We ran MACE-MPA-0 (machine-learned potential) on CaSO3 (space group Pnma) and found that its elastic Debye temperature is 429.1 K.

We ran MACE-MPA-0 (machine-learned potential) on zinc-blende SiSn and found that its elastic Debye temperature is 268.3 K.